Ag2PdPtS4 (P2/m, no. 10) by HSE => net magnetic moment μ 0.0 Bohr magnetons per atom
K3NaNi2O4 (C2/m) by r2SCAN+U => net magnetic moment μ 0.0 Bohr magnetons per atom
Cu6AlSi (P-6m2) by r²SCAN => net magnetic moment μ 0.0 Bohr magnetons per atom
BiSb (Pmma) by r2SCAN+rVV10 => net magnetic moment μ 0.0 Bohr magnetons per atom